Computed values

* orthorhombic vanadium tungsten selenide (VW$_{3}$Se$_{8}$) in Pmm2, orthorhombic: rev-vdW-DF2 cell volume per atom 20 Å3/atom